Calculated properties

F-terminated amorphous HfO2 (6.7 F nm⁻²), surface Hf atom (bonded to 7 O, and to Cl of the adsorbate; 3.8 Å below the adsorbate-free surface's top heavy atom) beside intact adsorbed BCl3, adsorption density 0.84 nm⁻²
functional: r2SCAN ΔSCF on r2SCAN+rVV10 geometries
remark: its lab check passed, but had no case like this; one small patch, and a learned potential made the glass; the surface is metastable, as it has a lower form; less sure for a transition metal in a compound
Hf 4f7/2 CLS relative to the substrate component: 0.70 eV
Hf 4f7/2 XPS shift due to initial-state effects, measured from the substrate's own peak: 0.76 eV
final-state contribution to the Hf 4f7/2 core-level shift relative to the substrate peak: -0.06 eV